DFT-r2SCAN predicts that the neutral Te vacancy (V(Te)) (site 1 of 3) in a sheet of PdPtTe3Se (supercell of 24 atoms) has a N(E) within ~0.4 eV of E_F of 0.425 states/eV per atom.

HISS gives Nb-site Ta (Ta(Nb)) in RuNb3 [Pm-3n, #223] (substitution level 1/24) a N(E) within ~0.4 eV of E_F of 0.481 states/eV per atom.

HISS gives CoAu3Al6 [P3m1] a N(E) within ~0.4 eV of E_F of 0.165 states/eV per atom.

AM05 predicts that the neutral Y vacancy (V(Y)) in Al2YLa [Fm-3m, #225] (supercell of 32 atoms) has a N(E) within ~0.4 eV of E_F of 0.535 states/eV per atom.

r2SCAN+rVV10 predicts that AlPd2Ba [R-3m, #166] has a N(E) within ~0.4 eV of E_F of 0.451 states/eV per atom.

r2SCAN+SOC predicts that Ca2LaYGa4Si4 [C2/m] has a N(E) within ~0.4 eV of E_F of 0.336 states/eV per atom.

mBEEF predicts that Al6Fe [Cmcm, #63] has a N(E) within ~0.4 eV of E_F of 0.307 states/eV per atom.

DFT-HSE06 gives Zr-site Mo (Mo(Zr)) in AlZrSr2O6 [Fm-3m, #225] (substitution level 1/4) a N(E) within ~0.4 eV of E_F of 0.217 states/eV per atom.

HISS predicts that Ti substituting for Zr (site 1 of 2) in Zr2InAl [I-4m2] (1 in 18) has a N(E) within ~0.4 eV of E_F of 0.345 states/eV per atom.

BEEF-vdW gives Sn3Ti2S6Se4 [P-1, #2] a N(E) within ~0.4 eV of E_F of 0.215 states/eV per atom.

r2SCAN+SOC gives Hf substituting for Ti in Ti2AlC MAX phase [P63/mmc] (1 in 16) a N(E) within ~0.4 eV of E_F of 0.362 states/eV per atom.

vdW-DF2 predicts that Ga2AuLa [Cmcm, #63] has a N(E) within ~0.4 eV of E_F of 0.537 states/eV per atom.

DFT-HSE06 gives neutral antisite Al on the Pt sublattice (Al(Pt)) (8-fold site) in Al4Pt3TiY2 [P-4m2, #115] (supercell of 30 atoms) a N(E) within ~0.4 eV of E_F of 0.520 states/eV per atom.

DFT-HSE06 predicts that Sn substituting for Ga in Zr4ZnGa [I422] (1 in 4) has a N(E) within ~0.4 eV of E_F of 0.783 states/eV per atom.

DFT-r2SCAN gives Ag-site Cd (Cd(Ag)) (13-fold site) in SnAg2 [P-62m, #189] (substitution level 1/18) a N(E) within ~0.4 eV of E_F of 0.302 states/eV per atom.

DFT-HSE06 gives Mg substituting for Hf (15-fold site) in Hf3AlN [Cmcm] (1 in 18) a N(E) within ~0.4 eV of E_F of 0.382 states/eV per atom.